According to r2SCAN, ZrCu2Ga (P4/mmm) has a density of states within about 0.2 eV of the Fermi level of 0.793 states/eV per atom, a mean Fermi velocity of 4.026 10⁵ m/s, a Drude plasma energy (mean over directions) of 5.117 eV, a Drude plasma energy (in the basal plane) of 4.194 eV, a Drude plasma energy (along c) of 6.585 eV and a resistivity times mean free path, ρλ (mean over directions) of 8.736 10⁻¹⁶ Ω m².
At the MACE-MPA-0 (machine-learned potential) level, Al₃CuPt₂Y₃ (P6̄2m) shows a shear modulus (Hill average) of 41.66 GPa, a Young's modulus (Hill average) of 108.8 GPa, an elastic constant C11 of 135.9 GPa, an elastic constant C12 of 58.57 GPa, an elastic constant C13 of 81.53 GPa and an elastic constant C33 of 127.8 GPa.
At the PBEsol level, Ga₂KRbTe₄ (I422) shows a hole mass (harmonic mean over directions) of 0.595 m_e, a shear modulus (Hill average) of 11.87 GPa, a Young's modulus (Hill average) of 29.74 GPa, a highest zone-centre vibration of the computed cell of 222.3 cm⁻¹, an energy of mixing from RbGaTe2 and KGaTe2 in the I4/mcm structure of 2.222 meV/atom and a Poisson's ratio (Hill average) of 0.252.
According to PBEsol, NaRhS₂ (R3̄m) has a mean electron effective mass of 0.35 electron masses.
At the r2SCAN level, Ag₃S₃TaTe (R3m) shows a volume of 29.0 Å³ per atom.
At the WC level, tungsten hemiboride (I4/mcm) (under biaxial strain of -0.75% in the (110) plane) shows a density of states within about 0.2 eV of the Fermi level of 0.577 states/eV per atom.
At the PBEsol level, Cd₅STe₄ (I4̄) (+2.25% shear deformation between [001] and [110]) (remark: without LO-TO splitting) shows a highest zone-center phonon frequency of 256 cm⁻¹.
At the HSE06 level, Al₂AsIn₅Sb₆ (R3m) shows a formation energy of -0.25 eV per atom.
At the BEEF-vdW level, orthorhombic PdTi martensite (under biaxial strain of +1.2% in the (100) plane) shows a density of states within about 0.2 eV of the Fermi level of 1.350 states/eV per atom, a mean Fermi velocity of 2.633 10⁵ m/s, an energy relative to the unstrained cell of 2.753 meV/atom and a mean in-plane stress, positive in tension of 2.540 GPa.
At the r2SCAN level, InScSe₃Zn (Cmcm) (under biaxial strain of +2% in the (010) plane) shows a lattice constant a of 4.018 Å, a lattice constant b of 14.28 Å, a lattice constant c of 10.64 Å, a density of 5.027 g/cm³, a mean distance to the nearest neighbour of 2.637 Å and a shortest distance from Se to its first shell of neighbours of 2.425 Å.
At the rSCAN level, Al₂RuTi (F4̄3m) shows a calculated band gap of 0.61 eV.
At the HSE06 level, As₄CuSiSnZn (I4̄) shows a calculated band gap of 0.00 eV.
According to r2SCAN, Al₄NP₃ (P4̄3m) has a mean electron effective mass of 0.27 electron masses.
At the PET-MAD-S 1.6 (machine-learned potential) level, LiNSeTh (R3̄m) shows a formation energy of -1.93 eV per atom.
According to r2SCAN, AsMg₂P₂SbSi₂ (P1) (remark: doubtful) has a mean electronic relative permittivity of 9.022 and a long-wavelength refractive index (mean over directions) of 3.004.
According to r2SCAN+D3(BJ), Mg2V2IBr7 (Cm) (remark: not the ground state) has a density of 4.273 g/cm³, a mean distance to the nearest neighbour of 2.661 Å, a lattice constant a of 12.72 Å, a lattice constant b of 7.696 Å, a lattice constant c of 9.168 Å and a β of the conventional cell of 133.6 °.